DFT results

compound & symmetry & functional & result \\
\hline
MgBeSe2 & I-42d, no. 122 & r2SCAN+rVV10 & crystal density 3.75 g cm⁻³; decomposition energy (negative if stable) 50 meV per atom; cohesive energy (E_coh) 3.93 eV atom⁻¹ \\
CuGeAsTe & R3m, no. 160 & HSE06+D3 & V/N 23.5 A^3/atom \\